DFT results

Zr2Ti2VN5 (R3m), S substituting for N (next to 3 V and 3 Zr), 1 in 20 by SevenNet-l3i5 (machine-learned potential) => ΔE_sub 1.16 eV
CoFe11 (P-6m2, #187), Ga_Fe center (site 1 of 6), with 9.09% gallium by DFT (PBEsol) => average DOS within approximately ±0.4 eV of the Fermi level 1.311 states/eV per atom, spin polarization near EF 1.37 %, largest atomic spin magnetic moment 0.840 μ_B